Computed values

amorphous In-Ga-Zn oxide (In:Ga:Zn = 3:1:2), H atom (neighbours Zn at 1.84 Å (which has 4 O), In at 2.31 Å (5 O); nearest O at 2.17 and 2.40 Å) with the most spin in its sphere at interstitial H (charge 0; as H on metal; nearest metals Zn at 1.8 Å, In at 2.3 Å, In at 2.8 Å, Zn at 3.0 Å and Ga at 3.1 Å) / HSE06 on r2SCAN geometries (remark: a learned potential made the glass; the structure isn't a minimum in HSE06; this form is never the stable one in HSE06) / atomic s spin population ρ_s in the PAW sphere 0.283 electrons
P at the coincidence interface of Mo(110) with Ru(0001), one solute atom per 1.05 nm², matched at 15:16 surface cells, rotated by 24.7°, Ru strained by 3% and 0.9% / DFT (r2SCAN) (remark: not checked against measurements; an idealized interface, with no sites tried inside the Ru) / E_seg^FS (solute on the Ru fracture surface vs. substitutional in bulk Mo, negative if bound) -2.44 eV
Si2N2O (Cmc21), O-vacancy pair (O_N–Va_N), charge -1, spin 1/2, about C1 symmetry, nucleus: Si with 1 O at 1.65 Å, 2 N at 1.75 to 1.77 Å and 1 Si at 2.25 Å, 2.25 Å from the atom with the most spin / PBEsol on HSE06 geometries (remark: the isotropic part lacks core polarization) / isotropic ²⁹Si hyperfine parameter A_iso 18.0 MHz / A_dip(²⁹Si) (A∥ = A_iso + 2A_dip) -3.15 MHz
isolated neutral Br–Au atom pair, lowest electronic state found, relative to the separated-atom limit / scalar-relativistic MP2 (remark: not checked against measurements) / V(r = 1.3 Å) 54.33 eV / V(r = 1.4 Å) 33.43 eV / V(r = 1.5 Å) 19.97 eV / V(r = 1.6 Å) 11.25 eV / V(r = 1.8 Å) 2.040 eV / V(r = 2 Å) -1.529 eV
a-InGaZnO4 at a low density of 4.75 g/cm³, O atom (bonded to 3 In; 3.56 Å from the defect) at interstitial H (charge +1; as a hydroxyl; nearest metals Zn at 2.4 Å, Zn at 2.4 Å, Ga at 2.7 Å, In at 2.9 Å and Zn at 3.4 Å) / DFT (r2SCAN) (remark: not checked against measurements; a learned potential made the glass; without the cell's charged background, about 0.2 eV higher per unit of positive charge; with the core hole its sign may differ) / ΔE_B(O 1s, initial state) with respect to the pristine-film O average 0.23 eV / initial-state ΔBE(O 1s) vs. the same atom without the defect 0.14 eV
CN adsorbed on Ru(10-11), 0.93 nm² of surface per periodic cell / rev-vdW-DF2 (remark: a forced packing, past saturation) / electron work function at a surface coverage of 11.9 nm⁻² 8.25 eV / adsorbate Bader charge, averaged over the adlayer, at 11.9 adsorbates/nm² -0.48 e / electron work function at a surface coverage of 15.1 nm⁻² 9.09 eV / adsorbate Bader charge, averaged over the adlayer, at 15.1 adsorbates/nm² -0.41 e
isolated neutral B–S atom pair, sign convention: + for a positive S end, state: lowest found / scalar-relativistic r2SCAN / dipole moment at a separation of 0.07 Å 3.12 D / dipole moment at a separation of 0.1 Å 3.78 D / dipole moment at a separation of 0.125 Å 3.83 D / dipole moment at a separation of 0.15 Å 3.98 D / dipole moment at a separation of 0.2 Å 4.23 D / dipole moment at a separation of 0.25 Å -3.16 D
CuAl2 (I4/mcm), antisite Cu on the Al sublattice / PBEsol + dilute-defect thermodynamics (remark: not checked against measurements) / apparent activation energy of defect formation at 300 °C in the perfectly stoichiometric compound 0.69 eV / effective formation energy at 300 °C with 0.2 at.% excess Al 1.37 eV / effective formation energy at 300 °C with 0.2 at.% excess Cu 0.00 eV
clean Si0.75Ge0.25(001)-2×1, strained to the lattice of Si (−1.0%), reaction Al (adatom) + Si (top layer) → Al (top layer) + Si (adatom) (an adatom's exchange into the top layer), 2.36 nm² cell / rev-vdW-DF2//r2SCAN+rVV10 (remark: not checked against measurements; one random arrangement of the alloy) / reaction energy 0.30 eV
clean p(2×2)-reconstructed Si0.5Ge0.5(100) surface with asymmetric dimers, I atom (bonded to Si of the surface) of reacted SiH2I2 (split into H2ISi (on Ge and Si) and I (on Si)), surface coverage 0.82 nm⁻² / HSE06 ΔSCF on r2SCAN+rVV10 geometries (remark: not checked against measurements; one random arrangement of the alloy; other products may be lower) / I 3d5/2 binding energy shift relative to I bonded to Si in gas-phase SiH2I2 -2.14 eV
SiMe3(OH) adsorbed on fluorinated α-Al2O3(0001), with 15.3 bridging F per nm², coverage 0.73 per nm², intact / r2SCAN+rVV10 / surface deformation energy 0.02 eV / ΔE_def of the adsorbate 0.00 eV / adsorbate-surface interaction energy E_int at the adsorbed geometry -0.39 eV / ΔE_c,nl on adsorption (nonlocal dispersion term) -0.25 eV
Si→Ir substitution (Si in place of Ir) at the Σ3 (112)[1-10] symmetric tilt GB in CsCl-structure IrAl, substitutional at the most compressed Ir site, one solute per 0.88 nm² / DFT (r2SCAN) (remark: not checked against measurements) / segregation energy relative to a substitutional site in bulk IrAl (negative = favorable segregation) -0.32 eV
α-quartz SiO2, As-H pair (As_Si–H_i), spin state with total moment 1 μB for defect charge -1 and 0 μB for defect charge -2, metastable form of the defect at charge -2 / HISS + one-dimensional multiphonon theory with HSE06 coupling (remark: it has rearranged away from the named sites; one charge is never the lowest (negative U); the pair isn't bound at some charges; the repulsion is overstated; such values missed their lab check badly, and real capture can be far faster) / electron capture cross section by direct multiphonon emission at 300 K for the defect in charge state -1 1.3e-21 cm²
a free-standing (100) film of 7 cation layers cut from anatase (I41/amd) TiO2, bare / one-shot HSE06 on r2SCAN+rVV10 orbitals and geometries (remark: not checked against measurements; one-shot gaps come out too wide in this compound; the k-mesh can miss a band edge) / EA (average of both surfaces) 3.88 eV / calculated E_g (counting any surface states) 4.16 eV
ordered Hf0.5Zr0.5O2 (Pc), O-O pair (O_i–O_i), polar orthorhombic phase, Hf and Zr in alternate (001) planes, charge +1, spin 1/2, about C1 symmetry, nucleus: Zr with 7 O at 2.04 to 2.25 Å, 2.18 Å from the atom with the most spin / PBEsol on HSE06 geometries (remark: this charge is never the stable one; the isotropic part is numerically unsure by about 3 MHz; the isotropic part lacks core polarization) / ⁹¹Zr isotropic hyperfine coupling constant 1.47 MHz
B4-type AlN with 25% of its cation sites occupied by Y, columnar dopant ordering along the c axis, Al36Y12N48 periodic cell, no epitaxial constraint, relaxed lattice / DFT-PBEsol / ε_⊥^S (static, E ⊥ c) 10.63 / static relative permittivity ε_r along c at constant strain 12.63
NH2/NH-terminated β-Si3N4(0001) (6.0 NH2 nm⁻², 6.0 NH nm⁻²), reaction N-HfCl3* + N2H4 → N-HfCl2(NHNH2)* + HCl (co-reactant's ligand exchange; following N-H* + HfCl4 → N-HfCl3* + HCl; the grafted Hf is bonded to one N and three NH2 of the surface), cell cross-section 1.50 nm² parallel to the surface / HSE06-D3(BJ)//r2SCAN+rVV10 (remark: not checked against measurements) / E_ads before reaction (negative = bound) -0.70 eV / energy of the separated products relative to the separated reactants 1.00 eV / reaction energy at the most stable site found, from separated reactants to separated products 0.96 eV / reaction energy excluding product desorption (separated reactants to adsorbed products) 0.25 eV / desorption energy of the gaseous product 0.75 eV
C interstitial near the SiO2/4H-SiC(11-20) interface, in amorphous SiO2, 4.7 Å from interface 1, coordinated by 2 O and 1 Si in charge state +2 and by 1 O and 2 Si in charge state -2 / HISS (remark: one site in one model; includes a wider rearrangement of the stack; not converged with the cell's size; the same calculation in HSE06 missed its lab check) / thermodynamic transition level ε(+2/0) relative to the 4H-SiC valence band maximum 1.82 eV / thermodynamic transition level ε(0/-1) relative to the 4H-SiC valence band maximum 2.71 eV
Cu5Sn2S7 (C2), r²SCAN geometry, b < c < a setting / HSE06 + Boltzmann transport with a constant mean free path (remark: the same calculation in r2SCAN missed its lab check) / ordinary Hall effect (OHE) coefficient averaged over orientations at 295 K (weak field, negative for electrons) 12.6 ×10⁻¹⁰ m³/C
Ir (Fm-3m), C interstitial defect / RPBE (remark: not checked against measurements) / ΔE_f relative to the most stable C site 0.00 eV
CoSi2 (Fm-3m), Co_Si-V_Si pair / DFT-PBEsol (remark: the same calculation in r2SCAN missed its lab check on diffusion in compounds; its lowest form is 2 × Si vacancy plus Co interstitial; a lower path may exist) / diffusion barrier 2.01 eV / E_a of diffusion including the defect formation energy, stoichiometric compound at 300 °C 6.75 eV / E_sp − E_unrec, saddle point minus unreconstructed defect 1.62 eV
amorphous In-Ga-Zn oxide (In:Ga:Zn = 2:1:1), O atom (of a hydroxyl; neighbours In at 2.13 Å (which has 6 O), In at 2.18 Å (6 O), In at 2.51 Å (5 O); H at 1.004 Å; 1.0 Å from the defect) at interstitial H (charge -1; as a hydroxyl; nearest metals In at 2.8 Å, In at 2.8 Å, In at 2.9 Å, In at 3.0 Å and In at 3.1 Å) / DFT (r2SCAN) (remark: such values missed their lab check; a learned potential made the glass; it may ionize in a larger cell; metals trap two of the electrons, and in HSE06 such forms are almost never as stable as charge +1; includes a lasting rearrangement of the glass) / ¹⁷O QCC (C_Q) -4.21 MHz / quadrupolar asymmetry parameter η_Q 0.59
B4 AlN with 8.33% P occupancy of the anion site, Al48P4N44 periodic cell, no epitaxial constraint, relaxed lattice / DFT (r2SCAN) (remark: the same calculation in r2SCAN+rVV10 missed its lab check) / high-frequency relative permittivity ε_∞ perpendicular to c 4.58 / high-frequency dielectric constant parallel to the c axis 4.88
4H-SiC (P63mc), Pt on Si's site, on the hexagonal site of Si, net spin 3 μB at charge -1 and 2 μB at charge -2 / DD-r2SCAN (remark: such barriers missed their lab check, and real ones can be far lower) / classical electron capture barrier at charge -1 from the configuration coordinate diagram 0.16 eV / ΔE_b for e⁻ capture (Marcus), initial charge state -1 0.15 eV